MgAl2TeSe3 (space group Cm), (11-1) surface, against: water by HSE06, as a correction to r2SCAN+rVV10 (remark: about 0.9 eV less on a face of like energy) → ionization energy (HSE06) 6.31 eV, EA (HSE06) 3.93 eV